| Compound | Space group | Case | Functional | Remark | Work function [eV] |
|---|---|---|---|---|---|
| Hf2ZnIn | P4/mmm | (110) surface, 6.4 Å film | r2SCAN+SOC | - | 3.90 |
| MnFe7 | I4/mmm | (100) surface, 5.9 Å film | PBEsol | doubtful | 4.97 |
| LaZn2As2 | - | (10-11) film, about 10 Å thick (on the ordered crystal's own axes) | WC | - | 3.27 |
| cubic VNb2Ti | F-43m | (110) surface, thickness t = 4.5 Å | r2SCAN | - | 4.33 |